Simulation summary

DFT-r2SCAN gives an O atom (bonded to 2 In and 2 Zn; 3.09 Å from the defect) at an O vacancy holding one H (charge -1; as H on metal; the missing O was bonded to 1 In, 1 Ga and 1 Zn; nearest metals Zn at 1.5 Å, In at 2.1 Å, Ga at 2.5 Å, Zn at 3.3 Å and Zn at 3.4 Å) in a-In–Ga–Zn–O with cation ratio In:Ga:Zn = 5:1:3 (remark: not checked against measurements; a learned potential made the glass; it may ionize in a larger cell; metals trap two of the electrons, and in HSE06 such forms are almost never as stable as charge +1; without the cell's charged background, about 0.2 eV higher per unit of positive charge; with the core hole its sign may differ) an initial-state oxygen 1s core-electron binding energy minus its mean value in the film without defects of -0.01 eV and an initial-state O 1s core-level binding energy shift relative to the same atom in the defect-free structure of -0.29 eV.
DFT-r2SCAN gives an O atom (bonded to 3 Ga; to 4 Ga without the defect; 3.36 Å from the defect) at an O vacancy holding two H (charge 0; as two H on metals; the missing O was bonded to 1 In and 2 Ga; nearest metals Ga at 2.0 Å, In at 2.0 Å, Ga at 2.4 Å, Ga at 3.0 Å and Ga at 3.2 Å) in amorphous In-Ga-O with In:Ga = 1:5 (remark: not checked against measurements; a learned potential made the glass; with the core hole its sign may differ) an initial-state oxygen 1s core-electron binding energy minus its mean value in the film without defects of 0.38 eV and an initial-state O 1s core-level binding energy shift relative to the same atom in the defect-free structure of -0.05 eV.
DFT-r2SCAN gives an O atom (bonded to 3 Ga; 3.97 Å from the defect) at an O vacancy holding two H (charge +2; as one H on metal and a hydroxyl; the missing O was bonded to 2 Ga; nearest metals Ga at 1.8 Å, Ga at 2.0 Å, Ga at 2.7 Å, In at 3.3 Å and In at 3.5 Å) in amorphous In-Ga-O with In:Ga = 1:2 (remark: not checked against measurements; a learned potential made the glass; without the cell's charged background, about 0.2 eV higher per unit of positive charge; with the core hole its sign may differ) an initial-state oxygen 1s core-electron binding energy minus its mean value in the film without defects of 0.42 eV and an initial-state O 1s core-level binding energy shift relative to the same atom in the defect-free structure of 0.25 eV.
DFT-r2SCAN gives an O atom (bonded to 3 Ga and 1 Zn; 3.51 Å from the defect) at interstitial H (charge +1; as a hydroxyl; nearest metals Ga at 2.4 Å, Zn at 2.5 Å, Ga at 2.6 Å, Ga at 3.0 Å and Ga at 3.1 Å) in amorphous Ga-Zn-O with Ga:Zn = 2:1 (remark: not checked against measurements; a learned potential made the glass; without the cell's charged background, about 0.2 eV higher per unit of positive charge; with the core hole its sign may differ) an initial-state oxygen 1s core-electron binding energy minus its mean value in the film without defects of 0.44 eV and an initial-state O 1s core-level binding energy shift relative to the same atom in the defect-free structure of 0.11 eV.
DFT-r2SCAN predicts that an O atom (bonded to 1 Ga and 2 Zn; 1.83 Å from the defect) at interstitial H (charge +1; as a hydroxyl; nearest metals Zn at 2.3 Å, Zn at 2.5 Å, Zn at 2.5 Å, Zn at 2.6 Å and Ga at 2.8 Å) in a-In–Ga–Zn–O with cation ratio In:Ga:Zn = 2:1:3 (remark: not checked against measurements; a learned potential made the glass; without the cell's charged background, about 0.2 eV higher per unit of positive charge; with the core hole its sign may differ) has an initial-state oxygen 1s core-electron binding energy minus its mean value in the film without defects of -0.21 eV and an initial-state O 1s core-level binding energy shift relative to the same atom in the defect-free structure of 0.23 eV.
DFT-r2SCAN gives an O atom (bonded to 1 Ga and 3 Zn; 3.08 Å from the defect) at interstitial H (charge -1; as a hydroxyl; nearest metals Ga at 2.3 Å, Zn at 2.4 Å, Zn at 2.6 Å, Zn at 2.7 Å and Zn at 2.9 Å) in amorphous Ga-Zn-O with Ga:Zn = 1:1 (remark: not checked against measurements; a learned potential made the glass; metals trap two of the electrons; without the cell's charged background, about 0.2 eV higher per unit of positive charge; with the core hole its sign may differ) an initial-state oxygen 1s core-electron binding energy minus its mean value in the film without defects of 0.58 eV and an initial-state O 1s core-level binding energy shift relative to the same atom in the defect-free structure of 0.01 eV.
DFT-r2SCAN gives an O atom (bonded to 1 Ga and 3 Zn; to 1 Ga and 2 Zn without the defect; 3.53 Å from the defect) at interstitial H (charge -1; as a hydroxyl; nearest metals Zn at 2.4 Å, In at 2.6 Å, Ga at 2.6 Å, Ga at 2.6 Å and Zn at 2.7 Å) in a-In–Ga–Zn–O with cation ratio In:Ga:Zn = 1:3:6 (remark: not checked against measurements; a learned potential made the glass; metals trap two of the electrons, and in HSE06 such forms are almost never as stable as charge +1; without the cell's charged background, about 0.2 eV higher per unit of positive charge; with the core hole its sign may differ) an initial-state oxygen 1s core-electron binding energy minus its mean value in the film without defects of -0.30 eV and an initial-state O 1s core-level binding energy shift relative to the same atom in the defect-free structure of -0.05 eV.
DFT-r2SCAN predicts that an O atom (bonded to 4 In; 3.46 Å from the defect) at an O vacancy (charge 0; the missing O was bonded to 4 In; nearest metals In at 1.7 Å, In at 2.2 Å, In at 2.4 Å, In at 2.8 Å and In at 3.3 Å) in amorphous In-Ga-O with In:Ga = 3:1 (remark: not checked against measurements; a learned potential made the glass; it may ionize in a larger cell; with the core hole its sign may differ) has an initial-state oxygen 1s core-electron binding energy minus its mean value in the film without defects of 0.10 eV and an initial-state O 1s core-level binding energy shift relative to the same atom in the defect-free structure of -0.12 eV.
DFT-r2SCAN gives an O atom (bonded to 2 In, 1 Ga and 1 Zn; 2.98 Å from the defect) at interstitial H (charge -1; as H on metal; nearest metals Zn at 1.7 Å, Zn at 1.8 Å, In at 3.0 Å, Ga at 3.0 Å and In at 3.2 Å) in a-In–Ga–Zn–O with cation ratio In:Ga:Zn = 2:1:2 (remark: not checked against measurements; a learned potential made the glass; usually not the lowest form at this charge; without the cell's charged background, about 0.2 eV higher per unit of positive charge; with the core hole its sign may differ) an initial-state oxygen 1s core-electron binding energy minus its mean value in the film without defects of -0.15 eV and an initial-state O 1s core-level binding energy shift relative to the same atom in the defect-free structure of 0.04 eV.
DFT-r2SCAN predicts that an O atom (bonded to 2 In and 2 Zn; 2.61 Å from the defect) at interstitial H (charge -1; as H on metal; nearest metals Zn at 1.6 Å, Zn at 1.8 Å, Zn at 2.5 Å, In at 2.9 Å and Zn at 3.3 Å) in amorphous In-Zn-O with In:Zn = 1:2 (remark: not checked against measurements; a learned potential made the glass; usually not the lowest form at this charge; without the cell's charged background, about 0.2 eV higher per unit of positive charge; with the core hole its sign may differ) has an initial-state oxygen 1s core-electron binding energy minus its mean value in the film without defects of -0.27 eV and an initial-state O 1s core-level binding energy shift relative to the same atom in the defect-free structure of -0.07 eV.
DFT-r2SCAN predicts that an O atom (bonded to 2 In and 2 Zn; 2.80 Å from the defect) at interstitial H (charge -1; as H on metal; nearest metals In at 1.9 Å, In at 1.9 Å, In at 3.2 Å, In at 3.2 Å and In at 3.5 Å) in amorphous In-Zn-O with In:Zn = 5:1 (remark: not checked against measurements; a learned potential made the glass; usually not the lowest form at this charge; includes a lasting rearrangement of the glass; without the cell's charged background, about 0.2 eV higher per unit of positive charge; with the core hole its sign may differ) has an initial-state oxygen 1s core-electron binding energy minus its mean value in the film without defects of -0.09 eV and an initial-state O 1s core-level binding energy shift relative to the same atom in the defect-free structure of 0.03 eV.
DFT-r2SCAN predicts that an O atom (bonded to 3 In and 1 Zn; to 2 In and 1 Zn without the defect; 2.74 Å from the defect) at interstitial H (charge +1; as a hydroxyl; nearest metals Zn at 2.5 Å, In at 2.5 Å, In at 2.8 Å, In at 2.9 Å and Ga at 2.9 Å) in amorphous In-Ga-Zn oxide (In:Ga:Zn = 3:1:2) (remark: not checked against measurements; a learned potential made the glass; without the cell's charged background, about 0.2 eV higher per unit of positive charge; with the core hole its sign may differ) has an initial-state oxygen 1s core-electron binding energy minus its mean value in the film without defects of 0.12 eV and an initial-state O 1s core-level binding energy shift relative to the same atom in the defect-free structure of 0.07 eV.
DFT-r2SCAN predicts that an O atom (neighbours Zn at 2.05 Å (which has 4 O), In at 2.09 Å (5 O), In at 2.22 Å (6 O), In at 2.22 Å (6 O); 3.5 Å from the defect) at an O vacancy holding one H (charge -1; as H on metal; the missing O was bonded to 2 In and 1 Zn; nearest metals In at 1.4 Å, In at 2.0 Å, Zn at 3.1 Å, Zn at 3.2 Å and In at 3.7 Å) in amorphous In-Zn oxide (In:Zn = 2:1) (remark: not checked against measurements; a learned potential made the glass; metals trap two of the electrons, and in HSE06 such forms are almost never as stable as charge +1; includes a lasting rearrangement of the glass; without the cell's charged background, about 0.2 eV higher per unit of positive charge; with the core hole its sign may differ) has an initial-state oxygen 1s core-electron binding energy minus its mean value in the film without defects of 0.08 eV and an initial-state O 1s core-level binding energy shift relative to the same atom in the defect-free structure of 0.60 eV.
DFT-r2SCAN predicts that an O atom (bonded to 1 In, 2 Ga and 1 Zn; 2.37 Å from the defect) at an O vacancy holding two H (charge 0; as two H on metals; the missing O was bonded to 2 Ga and 2 Zn; nearest metals Zn at 1.9 Å, Ga at 2.0 Å, Ga at 2.1 Å, Zn at 2.4 Å and Zn at 3.4 Å) in a-In–Ga–Zn–O with cation ratio In:Ga:Zn = 1:3:2 (remark: not checked against measurements; a learned potential made the glass; with the core hole its sign may differ) has an initial-state oxygen 1s core-electron binding energy minus its mean value in the film without defects of -0.43 eV and an initial-state O 1s core-level binding energy shift relative to the same atom in the defect-free structure of -0.02 eV.
DFT-r2SCAN gives an O atom (bonded to 3 In and 1 Zn; 3.04 Å from the defect) at an O vacancy holding two H (charge 0; as two H on metals; the missing O was bonded to 2 In and 2 Zn; nearest metals Zn at 2.0 Å, In at 2.1 Å, Zn at 2.5 Å, In at 2.7 Å and In at 3.4 Å) in amorphous In-Zn-O with In:Zn = 1:1 (remark: not checked against measurements; a learned potential made the glass; the structure isn't a minimum in HSE06; with the core hole its sign may differ) an initial-state oxygen 1s core-electron binding energy minus its mean value in the film without defects of 0.07 eV and an initial-state O 1s core-level binding energy shift relative to the same atom in the defect-free structure of 0.00 eV.
DFT-r2SCAN gives an O atom (bonded to 1 Ga and 3 Zn; 3.93 Å from the defect) at interstitial H (charge -1; as H on metal; nearest metals Zn at 1.6 Å, Zn at 1.8 Å, Zn at 3.0 Å, Zn at 3.0 Å and Zn at 3.2 Å) in amorphous Ga-Zn-O with Ga:Zn = 1:5 (remark: not checked against measurements; a learned potential made the glass; usually not the lowest form at this charge; without the cell's charged background, about 0.2 eV higher per unit of positive charge; with the core hole its sign may differ) an initial-state oxygen 1s core-electron binding energy minus its mean value in the film without defects of -0.22 eV and an initial-state O 1s core-level binding energy shift relative to the same atom in the defect-free structure of -0.18 eV.
DFT-r2SCAN gives an O atom (bonded to 1 Ga and 3 Zn; to 1 Ga and 2 Zn without the defect; 2.71 Å from the defect) at an O vacancy (charge 0; the missing O was bonded to 4 Zn; nearest metals Zn at 1.5 Å, Zn at 1.6 Å, Zn at 1.9 Å, Zn at 2.2 Å and Zn at 3.1 Å) in amorphous Ga-Zn-O with Ga:Zn = 1:2 (remark: not checked against measurements; a learned potential made the glass; with the core hole its sign may differ) an initial-state oxygen 1s core-electron binding energy minus its mean value in the film without defects of -0.13 eV and an initial-state O 1s core-level binding energy shift relative to the same atom in the defect-free structure of 0.17 eV.
DFT-r2SCAN gives an O atom (bonded to 2 In and 1 Ga; 2.93 Å from the defect) at an O vacancy (charge 0; the missing O was bonded to 2 Ga and 1 Zn; nearest metals Ga at 1.6 Å, Zn at 1.7 Å, Ga at 2.2 Å, Ga at 2.6 Å and In at 3.3 Å) in a-In–Ga–Zn–O with cation ratio In:Ga:Zn = 1:4:1 (remark: not checked against measurements; a learned potential made the glass; with the core hole its sign may differ) an initial-state oxygen 1s core-electron binding energy minus its mean value in the film without defects of 0.36 eV and an initial-state O 1s core-level binding energy shift relative to the same atom in the defect-free structure of 0.23 eV.
DFT-r2SCAN predicts that an O atom (neighbours Zn at 2.01 Å (which has 5 O), Zn at 2.07 Å (4 O), In at 2.11 Å (5 O), Zn at 2.13 Å (5 O)) in a-In–Ga–Zn–O with cation ratio In:Ga:Zn = 3:1:1 (defect-free, quenched sample 8) (remark: not checked against measurements; a learned potential made the glass) has an initial-state oxygen 1s core-electron binding energy minus its mean value in the film without defects of -0.31 eV.
DFT-r2SCAN gives an O atom (bonded to 2 In, 1 Ga and 1 Zn; 3.88 Å from the defect) at an O vacancy with one H 2.2 Å away (charge -1; as H on metal; the missing O was bonded to 1 In, 1 Ga and 1 Zn; the metals nearest to the vacant site are In at 1.6 Å, Ga at 1.7 Å, Zn at 2.5 Å, Zn at 2.7 Å and Ga at 3.7 Å) in amorphous InGaZnO4 (remark: not checked against measurements; a learned potential made the glass; metals trap two of the electrons, and in HSE06 such forms are almost never as stable as charge +1; without the cell's charged background, about 0.2 eV higher per unit of positive charge; with the core hole its sign may differ) an initial-state oxygen 1s core-electron binding energy minus its mean value in the film without defects of -0.10 eV and an initial-state O 1s core-level binding energy shift relative to the same atom in the defect-free structure of -0.32 eV.
DFT-r2SCAN gives an O atom (bonded to 3 In; 1.67 Å from the defect) at interstitial H (charge +1; as a hydroxyl; nearest metals In at 2.3 Å, In at 2.6 Å, In at 2.7 Å, In at 2.7 Å and Ga at 3.0 Å) in amorphous In-Ga-O with In:Ga = 2:1 (remark: not checked against measurements; a learned potential made the glass; without the cell's charged background, about 0.2 eV higher per unit of positive charge; with the core hole its sign may differ) an initial-state oxygen 1s core-electron binding energy minus its mean value in the film without defects of -0.24 eV and an initial-state O 1s core-level binding energy shift relative to the same atom in the defect-free structure of 0.34 eV.
DFT-r2SCAN predicts that an O atom (bonded to 2 In, 1 Ga and 1 Zn; 2.73 Å from the defect) at interstitial H (charge +1; as a hydroxyl; nearest metals Zn at 2.3 Å, Ga at 2.5 Å, In at 2.6 Å, In at 3.4 Å and In at 3.4 Å) in amorphous In-Ga-Zn oxide (In:Ga:Zn = 4:1:1) (remark: not checked against measurements; a learned potential made the glass; includes a lasting rearrangement of the glass; without the cell's charged background, about 0.2 eV higher per unit of positive charge; with the core hole its sign may differ) has an initial-state oxygen 1s core-electron binding energy minus its mean value in the film without defects of 0.05 eV and an initial-state O 1s core-level binding energy shift relative to the same atom in the defect-free structure of -0.10 eV.
DFT-r2SCAN gives an O atom (neighbours In at 2.11 Å (which has 6 O), In at 2.11 Å (6 O), In at 2.27 Å (6 O), In at 2.64 Å (6 O)) in glassy In2O3 (defect-free, quenched sample 5) (remark: not checked against measurements; a learned potential made the glass) an initial-state oxygen 1s core-electron binding energy minus its mean value in the film without defects of 0.01 eV.
DFT-r2SCAN predicts that an O atom (bonded to 1 In and 2 Ga; 3.26 Å from the defect) at an O vacancy (charge 0; the missing O was bonded to 3 In and 1 Ga; nearest metals In at 1.7 Å, In at 2.0 Å, In at 2.4 Å, Ga at 2.4 Å and Ga at 3.4 Å) in amorphous In-Ga-O with In:Ga = 1:1 (remark: not checked against measurements; a learned potential made the glass; with the core hole its sign may differ) has an initial-state oxygen 1s core-electron binding energy minus its mean value in the film without defects of -0.68 eV and an initial-state O 1s core-level binding energy shift relative to the same atom in the defect-free structure of -0.22 eV.